Simulation summary

A substitutional manganese impurity at the zinc site in wurtzite ZnO (P6_3mc, hexagonal) (charge +1, spin 2, about Cs symmetry, nucleus: Zn with 4 O at 1.95 to 2.02 Å, 3.26 Å from the atom with the most spin, mean of 2 alike) was studied in DD-PBE0 on HSE06 geometries (remark: the isotropic part lacks core polarization), where its a_iso(⁶⁷Zn) equals 1.76 MHz and its ⁶⁷Zn anisotropic hyperfine constant b (A∥ = a + 2b) equals 0.20 MHz.